Calculated properties

[PBE0-D3(BJ)//ωB97X-D3(BJ)] gas-phase dissociative electron attachment e⁻ + Se(OH)(OiPr) → Se(OiPr)⁻ + OH (remark: not checked against measurements): thermochemical threshold at 0 K = 1.03 eV